cubic CuSc5S8 in F-43m was studied in r²SCAN (remark: without LO-TO splitting), where its highest Γ-point phonon frequency equals 380 1/cm. Within HSEsol, orthorhombic Pd2W in Immm (+3% equibiaxial strain in (001)) (remark: without LO-TO splitting) is found to have a highest Γ-point phonon frequency of 236 1/cm.